1. Y11Ta5O28 (space group Pm): r²SCAN + spin-orbit coupling valence spin splitting 0.00 meV, conduction spin splitting 15 meV, conduction spin splitting coefficient α 0.21 eV Å
2. Mg₂ScNpN₄ (space group P2/m): r²SCAN mean electron mass 2.10 electron masses
3. Cs₂Na₃InO₄ (space group P2₁/c): r²SCAN mean electron mass 0.38 electron masses
4. Fe₅Sn(PO₄)₆ (space group R3): r²SCAN+U bulk modulus 147 GPa
5. La5Ni2Cu5 (space group C2/m): r²SCAN electrons per atom (filled shells, La 5d) 2.4, band centre from the Fermi level (filled shells, La 5d) -2.02 eV, electrons per atom (filled shells, La 4f) 0.2, band centre from the Fermi level (filled shells, La 4f) -1.70 eV, electrons per atom (filled shells, Ni 3d) 8.9, band centre from the Fermi level (filled shells, Ni 3d) -1.70 eV
6. Na₂AgNbS₄ (space group I4̄2m): r²SCAN energy above hull 40 meV/atom, cohesive energy 3.94 eV/atom, density 3.62 g/cm³
7. Tl₂BiAsTe₄ (space group P2/m): r²SCAN+rVV10 shifted to the HSE06 gap refractive index at long wavelengths 5.36, electronic permittivity 28.8, refractive index at 589 nm 6.29, birefringence at long wavelengths 0.089, birefringence at 589 nm 0.752, onset of direct absorption at 1 per μm 0.81 eV
8. WGa12Al6 (space group R-3): r²SCAN absorption of a small sphere in water (400 to 700 nm) 8.1 μm²/μm³, absorption of a small sphere in water (700 to 1350 nm) 2.6 μm²/μm³
9. Rb₂Sc₂PaS₆ (space group C2/m): r²SCAN+rVV10 magnetisation 0.039 T
10. MnAu₂Zn₅ (space group I4/mmm): r²SCAN energy of formation -0.1 eV per atom
11. BaTiO₃ (space group P2₁/m): r²SCAN electrons per atom (filled shells, Ba 5p) 5.9, band centre from the valence band top (filled shells, Ba 5p) -10.27 eV, electrons per atom (filled shells, Ti 3d) 2.1, band centre from the valence band top (filled shells, Ti 3d) -2.29 eV, electrons per atom (filled shells, O 2p) 5.1, band centre from the valence band top (filled shells, O 2p) -1.56 eV
12. Sc₂HfGa₉ (space group P4/mmm): r²SCAN unscreened plasma energy of free electrons 6.28 eV, lowest plasmon 14.67 eV, plasmonic quality −ε1/ε2 at 633 nm 0.14, sunlight absorbed by an opaque piece 31 %, daylight through a 10 nm film 13 %, width of hyperbolic range 0.00 eV
13. Hf₂ZrTiN₄ (space group P2/m): r²SCAN elastic constant (C44) 198 GPa, elastic constant (C55) 198 GPa, elastic constant (C66) 166 GPa, elastic constant (C15) -42.8 GPa, elastic constant (C25) 39.4 GPa, elastic constant (C35) -0.8 GPa
14. Au₂HfAl (space group Fm3̄m): r²SCAN computed band gap with spin-orbit coupling 0.00 eV
15. Hf₂TiRh₃ (space group Immm): r²SCAN colour CIELAB (L*) 77, colour CIELAB (a*) 0.00, colour CIELAB (b*) 2, colour CIELAB (C*) 2
16. G-phase Nb6Fe16Si7 (space group Fm-3m): r²SCAN bulk modulus 181 GPa
17. Li₂BaSiO₄ (space group P6₃cm): r²SCAN electron density of states mass 0.50 m_e, effective density of conduction states at 300 K 8.9e+18 per cm³, distance to the next conduction band 0.79 eV, hole mass 3.5 m_e, hole density of states mass 4.8 m_e, effective density of valence states at 300 K 2.7e+20 per cm³
18. Li3NpSb2Se6 (space group C2/m), 121Sb Mössbauer spectrum: r²SCAN isomer shift against InSb (Sb) -8.31 mm/s, quadrupole coupling (Sb) 0.55 mm/s, field gradient Vzz (Sb) -1.25 ×10²¹ V/m², field gradient's asymmetry (Sb) 0.12
19. Y₂RuPt₃Si₄ (space group P4̄m2): r²SCAN colour CIELAB (L*) 75, colour CIELAB (a*) 1, colour CIELAB (b*) 5, colour CIELAB (C*) 5
20. SrCuSbSe₃ (space group P2₁/m): r²SCAN+rVV10 band centre from the valence band top (filled shells, Se 4p) -3.19 eV
21. CrTa2O5N (space group Cm): r²SCAN+U shifted to the HSE06 gap onset of direct absorption at 1 per μm 3.57 eV, computed onset above band gap 0.36 eV, onset of direct absorption at 10 per μm 3.91 eV, direct absorption at 589 nm 0.00 per μm, efficiency of an ideal solar cell 0.5 μm thick by direct absorption 1.2 %
22. BaPdF6 (space group R-3m): r²SCAN shear modulus 24.9 GPa, Young's modulus 65.2 GPa, Poisson ratio 0.31, density 5.13 g/cm³, hydrostatic bulk modulus 56.8 GPa, universal anisotropy index 0.48
23. CaAs₄ (space group P4₁2₁2): r²SCAN+rVV10 electron density of states mass 1.9 m_e, effective density of conduction states at 300 K 6.4e+19 per cm³, distance to the next conduction band 0.16 eV, hole mass 2.2 m_e, hole density of states mass 4.1 m_e, effective density of valence states at 300 K 2.1e+20 per cm³
24. CrTaO₅ (space group Pnma): HSE06 computed band gap 1.2 eV
25. La₂YIn (space group P4/mmm): r²SCAN field gradient Vzz (In) 2.36 ×10²¹ V/m², field gradient's asymmetry (In) 0.00, quadrupole coupling size (In) 44.1 MHz, highest NQR line (In) 7.35 MHz
26. Au3SbTe (space group R3m): r²SCAN+rVV10 reflectance (450 nm) 42 %, reflectance (550 nm) 47 %, reflectance (633 nm) 46 %, reflectance (650 nm) 45 %
27. K₈BeZr₆Cl₂₀ (space group Fm3̄m): r²SCAN+rVV10 field gradient Vzz (K) -3.31 ×10²¹ V/m², field gradient's asymmetry (K) 0.00, quadrupole coupling size (K) 4.83 MHz, highest NQR line (K) 2.41 MHz, field gradient Vzz (Be) 0.00 ×10²¹ V/m², field gradient Vzz (Zr) -13.7 ×10²¹ V/m²
28. Ag4HfF10 (space group I4/m): r²SCAN magnetisation 0.12 T, spin polarisation at Fermi level -100 %
29. AgBiVO₅ (space group P1̄): r²SCAN mean electron mass 13.00 electron masses
30. C₁₄H₂₀O₂ (space group P2₁/c): r²SCAN+rVV10 shifted to the HSE06 gap refractive index at long wavelengths 1.66, electronic permittivity 2.75, refractive index at 589 nm 1.70, birefringence at long wavelengths 0.263, birefringence at 589 nm 0.323, Abbe number 20
31. Mo₂RuB₂ (space group Pnnm): r²SCAN absorption of a small sphere in water (400 to 700 nm) 11 μm²/μm³, absorption of a small sphere in water (700 to 1350 nm) 3.3 μm²/μm³
32. Sc4MgPd5 (space group P4/mmm): r²SCAN states at the Fermi level 0.51 per eV per atom